Calculated properties

Al₃N₇Sc₄ [#12], Ge-for-Al substitution (Ge_Al) (site 1 of 2), 1 out of 9
functional: SG4
ΔE_sub: 3.07 eV

Bi₂Pb₂Po₂S₃ [#164], Sb-for-Po substitution (Sb_Po), 1 out of 8
functional: PET-MAD-S 1.6 (machine-learned potential)
remark: doubtful: it includes the strain energy of another functional's geometry
ΔE_sub: 0.61 eV

ordered Sn₀.₅Ge₂.₅C [#8], B-for-C substitution (B_C) (next to 4 Ge), 1 out of 8
functional: MACE-MPA-0 (machine-learned potential)
ΔE_sub: -0.71 eV

ordered Hf₀.₇₅Zr₀.₂₅Se₁.₂₅Te₀.₇₅ [#1], Ti-for-Hf substitution (Ti_Hf) (next to 4 Se and 2 Te), 1 out of 6
functional: LDA
remark: doubtful: it includes the strain energy of another functional's geometry
ΔE_sub: 0.54 eV

As₂Se₃, Br-for-Se substitution (Br_Se) (3-fold site) in a sheet, 1 out of 27
functional: MACE-MPA-0 (machine-learned potential)
ΔE_sub: -0.40 eV

Fr2RbScF6 [Fm-3m], Zr substituting for Sc, 1 in 4
functional: OFR2
remark: doubtful: it includes the strain energy of another functional's geometry
ΔE_sub: 3.05 eV

IrGe4 [P3121], Pt substituting for Ge (site 2 of 3), 1 in 24
functional: r²SCAN
ΔE_sub: -0.10 eV

CdCuNaS₂ [#156], Al-for-Cd substitution (Al_Cd), 1 out of 9
functional: PBEsol
remark: doubtful
ΔE_sub: -0.03 eV

A15 Cr₃Rh [#223], Ni-for-Rh substitution (Ni_Rh), 1 out of 8
functional: r2SCAN+rVV10
ΔE_sub: -0.02 eV

Cl₃MgRb [#221], Cu-for-Mg substitution (Cu_Mg), 1 out of 7
functional: HSE06
remark: doubtful: it includes the strain energy of another functional's geometry
ΔE_sub: 4.46 eV

ordered NbWSe₂.₅Te₁.₅ [#1], P-for-Te substitution (P_Te) (site 3 of 3), 1 out of 6
functional: rev-vdW-DF2
ΔE_sub: 0.37 eV

Mg₃PtSi₂Y₃ [#157], Zn-for-Si substitution (Zn_Si), 1 out of 12
functional: r2SCAN+D3(BJ)-ATM+SOC
ΔE_sub: 1.53 eV

L12 NbRu₃, La-for-Nb substitution (La_Nb), 1 out of 8
functional: optB88-vdW
remark: doubtful: it includes the strain energy of another functional's geometry
ΔE_sub: 2.22 eV

CaSe₄Y₂ [#10], Te-for-Se substitution (Te_Se) (5-fold site), 1 out of 16
functional: r2SCAN+rVV10
remark: doubtful: it includes the strain energy of another functional's geometry
ΔE_sub: 1.00 eV

MnN₂W [#194], Sb-for-W substitution (Sb_W), 1 out of 8
functional: PBEsol
remark: doubtful
ΔE_sub: 5.79 eV

ordered Cd₀.₂Zn₀.₈S₀.₈Se₀.₂ [#119], I-for-Se substitution (I_Se), 1 out of 5
functional: optPBE-vdW
remark: doubtful: it includes the strain energy of another functional's geometry
ΔE_sub: 1.39 eV